{"compound": "ordered GeS0.25Se0.75", "system": "2D form", "method": "HSE06 hybrid DFT", "VBM depth below vacuum [eV]": 4.48}
{"compound": "GaSbSeTe2", "space_group": "Imm2", "method": "DFT (PBEsol)", "ΔEf [eV atom⁻¹]": -0.12}
{"compound": "HfTiSe4", "space_group": "C2/m", "system": "sheet, 2 layers", "method": "PBE+D3(BJ)", "cleavage energy Ecl [J m⁻²]": 0.51}
{"compound": "PdTa2S4Te2", "space_group": "Cm", "method": "PBE+D3(BJ)", "N(E) within ~0.4 eV of EF [states/eV per atom]": 0.259}
{"compound": "rhombohedral InGaSeTe", "space_group": "R3m", "system": "2D form, 1 ML", "method": "DFT-LDA", "remark": "doubtful", "E_vac − E_CBM [eV]": 4.76}
{"compound": "hexagonal yttrium scandium boride (YSc3B8)", "space_group": "P6/mmm", "system": "neutral scandium-site vacancy, 24 atoms per supercell, pure elements as reference", "method": "r2SCAN meta-GGA", "formation enthalpy [eV]": 5.19}
{"compound": "B2 TiRu", "space_group": "Pm-3m", "system": "(110) slab, 8.6 Å slab", "method": "vdW-DF-cx", "calculated E_gap [eV]": 0.00, "experiment": "bulk TiRu (B2, Pm-3m): band gap = 0 eV (a metal, no gap)"}
{"compound": "rhombohedral yttrium orthoaluminate", "space_group": "R-3c", "system": "(11-20) slab, 5.3 Å slab", "method": "DFT-LDA", "E_vac − E_CBM [eV]": 2.47}
{"compound": "tetragonal Sr2CuO2I2", "space_group": "I4/mmm", "system": "2D form, 1 ML", "method": "PBE+D3", "remark": "doubtful", "N(E) within ~0.2 eV of EF [states/eV per atom]": 0.136}
{"compound": "CdAl2O4", "space_group": "I41/amd", "system": "Tl substituting for Cd, 1 in 4", "method": "DFT (PBE)", "remark": "doubtful", "net magnetic moment of the simulation cell (spin only) [Bohr magnetons]": 0.367, "maximum local spin moment [Bohr magnetons]": 0.095}
{"compound": "rhombohedral ordered GaTe0.5Se0.5", "space_group": "R3m", "method": "PBE+D3(BJ)", "ΔEf [eV atom⁻¹]": -0.41}
{"compound": "trigonal magnesium germanium nitride", "space_group": "P3m1", "method": "r²SCAN+D3(BJ)", "B0 [GPa]": 148}